Computed values

With rev-vdW-DF2, we obtain for a neutral molybdenum vacancy in WMoSe2Te2 [P3m1] (cell size N_atoms = 24) a mean radial shift ⟨Δr⟩ of the defect's first neighbours (negative if inward) of -0.071 Å and a largest host-atom relaxation distance of 0.133 Å. With rev-vdW-DF2, we obtain for HfZrC2(110) surface [P4/mmm] (4.6 Å thick layer) (remark: doubtful) a work function Φ of 3.2 eV. With MACE-MPA-0 (machine-learned potential), we obtain for CuPt-ordered GaInAs2(11-20) surface [R3m] (4.2 Å thick layer) an E_surf of 0.4 J/m^2. Calculations on Si7C [P-43m] with r²SCAN yield a unit-cell edge length a of 5.169 Å. With LDA, we obtain for an aluminum atom occupying a lead lattice site (next to 3 Se and 3 Te) in Pb4SSeTe2 [R3m] (6.25% Al substitution) a unit-cell edge length a of 4.352 Å, a length of lattice vector c of 42.10 Å, a mean distance between the dopant and its 6 nearest neighbours of 2.787 Å and a per-atom volume change ΔV/V0 of -1.772 %. With PET-OMat-S (machine-learned potential), we obtain for TaNbN2 [P-6m2] a frequency of the lowest Γ-point optical mode (negative values denote imaginary frequencies) of 158.8 1/cm. Calculations on Hf3ZrN4 [Pm-3m] with PBEsol yield a density of states within about 0.4 eV of the Fermi energy of 0.309 states/eV per atom, a GH of 167.2 GPa, a modulus of elasticity (Hill average) of 420.2 GPa, a Γ-point frequency of the computational cell's topmost phonon branch of 534.0 1/cm, a formation energy referenced to the Fm-3m phases of ZrN and HfN of 2.161 meV atom⁻¹ and a ν_VRH of 0.256. Calculations on a chromium atom occupying a tungsten lattice site in a sheet of MoWSe4 (12.5% Cr substitution) with HSE06 (remark: doubtful) yield an electron affinity of 3.9 eV.